Calculated properties

- monoclinic C2H6CoO6 [P2_1/c]: r²SCAN+U+rVV10 largest on-site spin moment (sphere-integrated) 2.63 μB, mean spin splitting ⟨ΔE_s⟩ of the filled bands (topmost 1 eV) 0.009 eV, average spin splitting in the lowest 1 eV of unoccupied states 0.005 eV, min E(other magnetic orders) − min E(altermagnetic orders) 0.1 meV per magnetic atom
- tetragonal MoMn2GaN [P4/mmm]: DFT (r2SCAN) largest on-site spin moment (sphere-integrated) 2.93 μB, min E(other magnetic orders) − min E(altermagnetic orders) -31 meV per magnetic atom
- hexagonal CaFe2In9 [P6/mmm]: DFT (r2SCAN) largest on-site spin moment (sphere-integrated) 2.33 μB
- orthorhombic CeRhSi2 [Cmcm]: DFT (r2SCAN) largest on-site spin moment (sphere-integrated) 0.75 μB
- tetragonal Rb4NpO5 [I4]: r²SCAN+U largest on-site spin moment (sphere-integrated) 1.01 μB
- rhombohedral Ag2Mn3Br8 [R-3m]: r²SCAN+U+rVV10 largest on-site spin moment (sphere-integrated) 4.56 μB
- trigonal Sr3Mn2PuO9 [P-3m1]: r²SCAN+U largest on-site spin moment (sphere-integrated) 3.30 μB
- cubic ScMnZn4 [F-43m]: DFT (r2SCAN) largest on-site spin moment (sphere-integrated) 3.94 μB
- orthorhombic Rb2LiMnBr5 [Cmc2_1]: r²SCAN+U+rVV10 largest on-site spin moment (sphere-integrated) 4.53 μB, min E(other magnetic orders) − min E(altermagnetic orders) -1.1 meV per magnetic atom
- ZrMnPt2 [I4/mmm]: DFT (r2SCAN) largest on-site spin moment (sphere-integrated) 4.11 μB
- KBeCrS3 [Cmcm]: DFT (r2SCAN) largest on-site spin moment (sphere-integrated) 2.78 μB, mean spin splitting ⟨ΔE_s⟩ of the filled bands (topmost 1 eV) 0.015 eV, average spin splitting in the lowest 1 eV of unoccupied states 0.003 eV, min E(other magnetic orders) − min E(altermagnetic orders) 0.1 meV per magnetic atom
- tetragonal Sr2MnNbO6 [I4/m]: r²SCAN+U largest on-site spin moment (sphere-integrated) 3.30 μB
- tetragonal CuAlTeO6 [P4_2nm]: DFT (r2SCAN) largest on-site spin moment (sphere-integrated) 1.05 μB, min E(other magnetic orders) − min E(altermagnetic orders) -64 meV per magnetic atom
- MnV5Cl12 [C2/m]: r²SCAN+U+rVV10 largest on-site spin moment (sphere-integrated) 4.47 μB
- VPd6Zn [P4/mmm]: DFT (r2SCAN) largest on-site spin moment (sphere-integrated) 1.28 μB
- MgFeTi(PO4)3 [R3c]: r²SCAN+U largest on-site spin moment (sphere-integrated) 4.00 μB, mean spin splitting ⟨ΔE_s⟩ of the filled bands (topmost 1 eV) 0.006 eV, average spin splitting in the lowest 1 eV of unoccupied states 0.003 eV, min E(other magnetic orders) − min E(altermagnetic orders) 5.7 meV per magnetic atom
- triclinic MnGa2TeSe3 [P1]: r²SCAN+rVV10 largest on-site spin moment (sphere-integrated) 4.27 μB
- tetragonal CeRhSi3 [I4mm]: DFT (r2SCAN) largest on-site spin moment (sphere-integrated) 0.82 μB; vs experiment: ordered moment 0.13 μB (BaNiSn3 type, single crystal, for Ce, staggered moment of incommensurate longitudinal spin-density wave, neutron diffraction)
- Hf3NbMn8 [P3m1]: DFT (r2SCAN) largest on-site spin moment (sphere-integrated) 3.14 μB
- orthorhombic Mn5Al2B2 [Cmce]: DFT (r2SCAN) largest on-site spin moment (sphere-integrated) 2.66 μB, min E(other magnetic orders) − min E(altermagnetic orders) -106 meV per magnetic atom
- orthorhombic PuCoAl [Amm2]: DFT (r2SCAN) largest on-site spin moment (sphere-integrated) 4.62 μB
- orthorhombic Ti3Fe [Cmcm]: DFT (r2SCAN) largest on-site spin moment (sphere-integrated) 1.37 μB
- cubic Ba2AmTiO6 [Fm-3m]: DFT (r2SCAN) largest on-site spin moment (sphere-integrated) 4.52 μB
- rhombohedral YMnNi2 [R-3m]: DFT (r2SCAN) largest on-site spin moment (sphere-integrated) 3.51 μB